amorphous SiO2 with 4.1 OH per nm², loss peak (mostly the O-H stretch of OH bonded to Si; the higher in wavenumber of 2 such) in the infrared difference spectrum (after less before, reacting groups only, field normal to the surface, 20 cm-1 line width) of the step O-H* + SiMe3Cl → O-SiMe2Cl* + CH4, 1.5 nm² cell
functional: r2SCAN+rVV10
remark: not checked against measurements; one small patch, and a learned potential made the glass; the product may have lower forms
IR int. loss (normalized per cell, height-matched single line): 60 km/mol